Calculated properties

With HSE06, we obtain for Ag$_2$GeSiSe$_4$ [Fmm2, no. 42] a computed minimum direct band gap of 1.378 eV and a directionally averaged hole effective mass (harmonic mean) of 0.563 m_e.

With r2SCAN+D4, we obtain for MgHgZnSe$_3$ [P3m1, no. 156] (biaxial ε$_∥$ = -1%, (11-20) plane) a computed minimum direct band gap of 0.747 eV.

Calculations on TiGeO4 [I-4m2] (-3% biaxial strain in the (001) plane) with TASK yield a computed minimum direct band gap of 3.582 eV.

Calculations on LiSrP [P-6m2, no. 187] with CAM-B3LYP yield a computed minimum direct band gap of 4.505 eV.

Calculations on niobium iron antimonide half-Heusler (ε$_{biax}$ = -3% in the (001) plane, all other strains zero) with PBEsol yield a computed minimum direct band gap of 1.292 eV.

With LDA, we obtain for Cu$_3$VS$_3$Te [R3m, no. 160] a computed minimum direct band gap of 1.150 eV.

Calculations on Hf$_2$TiS$_6$ [P-3m1, no. 164] (biaxial ε$_∥$ = -1%, (0001) plane) with HSE06+D3 yield a computed minimum direct band gap of 1.357 eV, an energy difference ΔE with respect to the unstrained lattice of 2.639 meV atom⁻¹ and a mean in-plane stress σ$_∥$ (positive = tensile) of -1.776 GPa.

Calculations on Al$_3$NP$_2$ [P-4m2, no. 115] ([001] axis strained uniaxially by +3%) with HSE06 yield a computed minimum direct band gap of 0.984 eV.